RPBE run on Ru2Si (Pnma) (remark: not checked against measurements) finished: Fermi surface area (both spin channels included) = 24.2 Å⁻², average carrier speed at the Fermi level = 3.02 ×10⁵ m/s, g(EF), electronic density of states per atom at the Fermi level = 0.805 states/(eV atom)
HSE06 run on H interstitial in amorphous In-Ga-O (In:Ga = 1:5), mean over 14 sites with 1 Ga around the site, Fermi level at the conduction band minimum, against ½H2 (remark: a learned potential made the glass; not checked against measurements) finished: formation energy E_f of the -1 charge state (-1 state restricted to the hydride) = 0.83 eV
RPBE run on Co (P63/mmc, no. 194), substitutional Ge solute on the Co site at the core of a basal-slip ⟨a⟩ edge dislocation, 1/3⟨11-20⟩(0001) slip system, line direction ξ = ⟨1-100⟩, 1 defect per 8.7 Å of line length finished: shortest bond length of Ge at the dislocation core = 2.45 Å, Löwdin charge on Ge at the dislocation core = -0.84 e, Hirshfeld μ(Ge), core site = 0.09 Bohr magnetons, distance r from the core center, most stable site = 3.1 Å, excess Voronoi volume of its most stable site in the clean dislocation core = 6.3 %
ωB97X-D3(BJ) run on reaction GeCl4(g) + Si2H6(g) → GeCl3SiH3(g) + SiH3Cl(g) finished: length of the reacting Ge–Cl bond in the first reactant = 2.11 Å, Mayer bond order in reactant 1 of the Ge–Cl bond involved in the reaction = 1.12, Hirshfeld charge of Ge in the first reactant = 0.42 e, silicon-silicon internuclear separation in the reacting bond of the second reactant = 2.33 Å, bond order (Mayer) of the second reactant's Si-Si bond involved in the reaction = 0.95, Si Hirshfeld charge (reaction site, second reactant) = 0.2 e
HSE06 (partly with r²SCAN force constants) + T-matrix and Boltzmann transport run on wurtzite AlN, point defect O_i, defect charge q = 0, orientation-averaged (remark: the same calculation in r2SCAN missed its lab check) finished: critical defect density nc for a 10% loss of lattice thermal conductivity (LTC) at room temperature = 8.5e+18 per cm³, critical defect density nc for a 50% loss of lattice thermal conductivity (LTC) at room temperature = 1.4e+20 per cm³
transition-state theory on rev-vdW-DF2//r²SCAN+rVV10 run on a-Si3N4 with an areal density of 4.3 per nm² for NH2 and 4.3 per nm² for NH, reaction Ru(PhEt)(Et-chd) → Ru(PhEt)* + Et-chd (Ru(PhEt)(Et-chd) = (1-ethyl-1,4-cyclohexadiene)(ethylbenzene)ruthenium) at a full inhibitor layer of acetic acid (bound by AcOH + NH2* → C2H3O2* + NH3; 4.3 per nm²), less one molecule per cell,, surface cell area 1.16 nm², p = 10 Pa (remark: not checked against measurements; crowded by its periodic images; from a constrained structure, not a true saddle; its edge-sharing tetrahedra may be unusually reactive; one patch of a glass that a learned potential made; the slab has a lower form; with estimated vibrations) finished: Arrhenius Ea of the reaction from the adsorbed state at 250 °C = 2.01 eV, base-10 logarithm of the unimolecular rate constant from the adsorbed state in s⁻¹ at 250 °C = -3.4
PBE0-D3(BJ) run on gas-phase reaction GeCl3(OiPr) → GeHCl3 + Me2CO (remark: not checked against measurements) finished: ΔrH(298 K) = 87.0 kJ/mol, entropy of reaction, ΔS_rxn (T = 298 K, P = 1 bar) = 176 J/(mol K)
r²SCAN run on amorphous InGaZnO4, O atom (bonded to 1 In, 1 Ga and 2 Zn; 3.07 Å from the defect) at interstitial H (charge -1; as H on metal; nearest metals In at 1.9 Å, Ga at 2.0 Å, Zn at 2.6 Å, Ga at 3.1 Å and Zn at 3.4 Å) (remark: not checked against measurements; a learned potential made the glass; usually not the lowest form at this charge; without the cell's charged background, about 0.2 eV higher per unit of positive charge; with the core hole its sign may differ) finished: O 1s binding energy shift without final-state effects, relative to the O average in the defect-free film = -0.08 eV, O 1s BE shift (initial state only, same atom, defective minus pristine) = -0.02 eV
HSE06 (partly with r²SCAN force constants) + T-matrix and Boltzmann transport run on 4H-SiC, point defect Hf_Si, 4H stacking, uncharged defect on the k site of the Si sublattice, mean over directions (remark: the same calculation in r2SCAN missed its lab check; from a small supercell, whose images affect the defect strongly) finished: critical defect density nc for a 10% loss of lattice thermal conductivity (LTC) at room temperature = 9.7e+17 per cm³, critical defect density nc for a 50% loss of lattice thermal conductivity (LTC) at room temperature = 2.7e+19 per cm³
rev-vdW-DF2 run on P substituting for Sn in free-standing monolayer 1T-SnS2 (remark: such values missed their lab check) finished: ε(0/−) − Ev = 1.29 eV, Ec − ε(0/−) = 0.20 eV, vacuum-referenced (0/-1) charge transition level = -5.66 eV
r²SCAN-D4//ωB97X-D3(BJ) run on gaseous MoHF3, name: trifluorohydridomolybdenum (remark: the singlet is spin-contaminated, so the true gap is probably about twice this) finished: singlet–triplet electronic energy gap (ES − ET) = 0.44 eV
PBEsol run on substitutional B on the Si site at the Si-terminated CoSi2(111)/Ta-terminated WC-type TaN(0001) coincidence interface, areal solute density 1/0.86 nm⁻², commensurate 7:12 surface cells, θ = 10.9°, ε(TaN) = -2.2%, -2.2% (remark: the same calculation in r2SCAN missed its lab check; an idealized interface, with no sites tried inside the TaN; the conductor would break within itself first) finished: free-surface minus interface segregation energy per solute atom (Rice-Wang, negative = embrittling), with the solute on the CoSi2 fracture surface = 1.14 eV
r²SCAN-D4/SMD//B3LYP-D4 run on Al-O bond-breaking reaction in aqueous etching of Al silicate by the F⁻ ion (cluster model Al(OH)2(H2O)-OSi(OH)3), with 3 extra explicit water molecules and 1 M etchant, route where the new group first attaches to the metal (remark: this method missed its lab check; the metal has fewer neighbors than in many solids, so may react far more easily than its film; the metal may hold too few waters; ωB97M-V's barriers on metals are below measured ones; forms with a further bridge, which can be much lower, were left out) finished: overall free-energy barrier ΔG‡ (25 °C, largest climb from the reactants or any earlier minimum) = 53.6 kJ/mol, log10 of the pseudo-first-order Eyring rate constant per bond in s⁻¹ at 25 °C and 1 mol/L etchant = 3.4
B2GP-PLYP-D3(BJ)//ωB97X-D3(BJ) run on formation of the GaCl(NSi2H6)⁺/Cl⁻ ion pair in electron collisions with free GaCl2(NSi2H6) molecules (remark: not checked against measurements) finished: thermochemical reaction threshold ΔE(0 K) = 7.99 eV
PBEsol on HSE06 geometries run on diamond cubic Si (Fd-3m, no. 227), O_i-Zn_Si pair, charge -1, spin 1/2, about Cs symmetry, nucleus: O with 2 Si at 1.63 Å, part of the defect, 1.63 Å from the atom with the most spin finished: Fermi contact hyperfine coupling a_iso of ¹⁷O = -25.6 MHz, A_dip(¹⁷O) (A∥ = A_iso + 2A_dip) = -3.81 MHz, oxygen-17 quadrupole coupling constant (QCC) = -4.87 MHz, net unpaired spin inside the atomic Voronoi polyhedron = 0.032 electrons
HSE06 run on an O vacancy near the interface of amorphous SiO2 on amorphous InGaZnO4, 5.9 Å into the amorphous SiO2 from interface 2, total charge 0, reaction: Si-Si + H2 → Si-H + H-Si (remark: one path at one site in one model; may include a change elsewhere in the stack; not checked against measurements) finished: initial-state energy on the reaction path, measured from the bare neutral site and isolated H2 = 0.05 eV, apparent reaction barrier measured from the isolated neutral site and gaseous H2 = 2.60 eV, energy of the final state with respect to the neutral site plus free H2 = 0.54 eV
ωB97X-D3(BJ) run on gaseous InMe(NH2)⁺, singlet, cation of: amido(methyl)indium finished: net Hirshfeld charge on the In atom = 0.99 e, methyl ligand Hirshfeld charge q(Me) = 0.07 e, Hirshfeld charge of the amido ligand = -0.06 e
ωB97X-D3(BJ) run on gaseous CoH(CO)⁻, doublet, anion of: carbonylhydridocobalt finished: interatomic distance d(Co-H) = 1.641 Å, interatomic distance d(Co-C) = 1.701 Å, θ(C–Co–H) = 180 °
PBE0-D3(BJ)//ωB97X-D3(BJ) run on gaseous MnI(CO), name: carbonyliodomanganese (remark: not checked against measurements; not a one-electron transition, so may not be a spectrum's first strong band; probably a little low, as the bonds to iodine come out too short) finished: electron affinity at the fixed neutral geometry = 1.02 eV
r²SCAN run on amorphous In-Zn-O with In:Zn = 1:3, Zn atom (bonded to 5 O; to 4 O without the defect; 3.66 Å from the defect) at an O vacancy (charge 0; the missing O was bonded to 2 In and 2 Zn; nearest metals Zn at 1.5 Å, In at 1.9 Å, In at 2.4 Å, Zn at 2.6 Å and Zn at 3.0 Å) (remark: such values missed their lab check; a learned potential made the glass; it may ionize in a larger cell; includes a lasting rearrangement of the glass) finished: ⁶⁷Zn quadrupole coupling constant (C_Q) = -17.9 MHz, electric field gradient asymmetry parameter = 0.07
HSE06 on r²SCAN geometries run on amorphous phase of In-Ga-Zn-O with 1:1:2 cation stoichiometry, O atom (bonded to 2 In and 1 Ga at 1.85 to 2.20 Å), quenched, defect-free, sample ID 4 (remark: such values missed their lab check; a learned potential made the glass) finished: ¹⁷O quadrupolar coupling constant C_Q = 5.21 MHz
vdW-DF2 run on AlHMe2 adsorbed on bare Mo(110), coverage 0.89 × 10¹⁴ cm⁻², molecular state (remark: partly dissociated, with a bond stretched by over 18%; at best metastable, as a reacted form is lower in r2SCAN+rVV10) finished: shortest bond length between an H atom of the adsorbate and an Mo atom of the surface = 1.86 Å
optB88-vdW//r²SCAN+rVV10 run on Mo native oxide, modeled as a-MoO3 with 4.1 OH/nm², reaction MoCl5 → MoCl4* + Cl* at a full inhibitor layer of aniline (bound by aniline + OH* → C6H6N* + H2O; 2.7 per nm²), cell footprint 1.46 nm² (remark: not checked against measurements; a structure isn't fully relaxed; from a constrained structure, not a true saddle; one patch of a glass that a learned potential made) finished: transition-state level, with the zero of energy at the separated reactants = -1.01 eV, activation energy from the adsorbed state = 0.33 eV, ΔE‡ shift of the TS level by the inhibitor (inhibited − uninhibited, best site on each) = -0.13 eV
RPBE//rev-vdW-DF2 run on HCl adsorbed on Si-terminated tetragonal MoSi2(112) precovered with 3.2 CH per nm², 1.24 nm² cell (remark: the same calculation in rev-vdW-DF2 missed its lab check on clean surfaces) finished: adsorption energy ΔE_ads (exothermic negative) = 0.01 eV, adsorption energy relative to that on the clean surface (positive = destabilized) = 0.00 eV
r²SCAN run on Σ29 (520)[001] symmetric tilt grain boundary in fcc Cu finished: min. Cu-Cu interatomic distance, d_min = 2.30 Å
transition-state theory on r²SCAN+rVV10 run on bare (100) face of TiN, reaction Ru(tmm)(CO)3 → Ru(tmm)(CO)2* + CO* (Ru(tmm)(CO)3 = tricarbonyl(trimethylenemethane)ruthenium) at a full inhibitor layer of acetylacetone (enol) (bound by Hacac → C5H7O2* + ½ H2; 3.4 per nm²), surface cell area 1.78 nm², p = 10 Pa (remark: not checked against measurements; from a constrained structure, not a true saddle; its electronic state is in doubt; the final products' energy is unknown; with estimated vibrations) finished: base-10 logarithm of the per-site net rate in s⁻¹ at 150 °C, assuming no competing reactions = -35.0, base-10 logarithm of the per-site net rate in s⁻¹ at 250 °C, assuming no competing reactions = -28.8, base-10 logarithm of the per-site net rate in s⁻¹ at 350 °C, assuming no competing reactions = -24.5
transition-state theory on rev-vdW-DF2//r²SCAN+rVV10 run on amorphous Ta2O5 film surface with an areal OH density of 4.7/nm², reaction O-H* + Hf(NMe2)4 → O-Hf(NMe2)3* + HNMe2 (Hf(NMe2)4 = tetrakis(dimethylamido)hafnium) at a full inhibitor layer of butylphosphonic acid (bound by BuPO3H2 + OH* → PC4H10O3* + H2O; 4.7 per nm²), less one molecule per cell,, surface cell area 1.27 nm², p = 10 Pa (remark: not checked against measurements; a lower path may exist; from a constrained structure, not a true saddle; one patch of a glass that a learned potential made; the reference layer relaxed to a lower form; the slab has a lower form; with estimated vibrations) finished: base-10 logarithm of the unimolecular rate constant from the adsorbed state in s⁻¹ at 250 °C = -39.6
r²SCAN+rVV10//rev-vdW-DF2 run on surface decomposition of Al(CH3)3Cl* to Al(CH3)3* + Cl* on the Al termination of Al3Ta(110) (remark: this method puts whole depositions too far uphill) finished: reaction energy for separately adsorbed reactants and products = -0.55 eV
LDA run on yttrium–cerium co-doped tetragonal HfO2 (P42/nmc), on 6.25% and 3.12% of cation sites respectively, with 1.56% of O sites vacant as compensation, σ = 0, single SQS configuration, Hf29Y2CeO63 finished: minimum pseudocubic lattice parameter = 5.039 Å, second-longest pseudocubic lattice parameter = 5.052 Å, maximum pseudocubic lattice parameter = 5.091 Å
RPBE run on Al (Fm-3m, no. 225), tensile axis ∥ [111], all other σij = 0 (remark: the same calculation in r2SCAN missed its lab check; in r2SCAN an instability sets in before the peak) finished: theoretical tensile strength, taken at the first true-stress peak = 10.2 GPa
r²SCAN run on HfO2 (Pca21, no. 29), point defect H_i, in the lowest-energy configuration along its migration path (remark: a rival form or path lies close; not checked against measurements) finished: relaxation volume of the defect with charge +1, electron chemical potential at the VBM = 1.7 Å^3, relaxation volume for q = +1, EF at the CBM = 3.4 Å^3
HSE06 ΔSCF on r²SCAN+rVV10 geometries run on low-cristobalite SiO2 (101) facet terminated by single silanols at 4.9/nm², C atom (in C9H23HfN3; bonded to 2 H, N and C; one of 2 alike) of the adsorbed product of the step O-Hf(NEtMe)3* + H → O-Hf(NEtMe)2(NMeCHMe)* + H2 (earlier: Hf(NEtMe)4 binds at O-H and loses NEtMe as HNEtMe), θ = 0.61 nm⁻² (remark: its lab check passed, but had no case like this; the product may have lower forms) finished: C 1s BE (vs. E_vac of the adsorbate-free surface, one-point calibration to experiment) = 290.54 eV